{"formula": "Li3Sr3Zn2P2", "sg": "R3m", "case": "(0001) surface", "xc": "RPBE", "adsorption energy of N by RPBE [eV]": -0.50}
{"formula": "Mn₄Fe₅Ga₂Ge₃ (manganese iron gallium germanide)", "sg": "Cmmm", "case": "(010) surface", "xc": "RPBE", "adsorption energy of N by RPBE [eV]": -0.23, "adsorption energy of O by RPBE [eV]": 0.04, "adsorption energy of N less that of O by RPBE [eV]": -0.27}
{"formula": "NdPtSi", "sg": "I41md", "case": "(112) surface", "xc": "RPBE", "adsorption energy of N by RPBE [eV]": -0.93}
{"formula": "LaYPd2", "sg": "Amm2", "case": "(001) surface", "xc": "RPBE", "adsorption energy of N by RPBE [eV]": -0.94}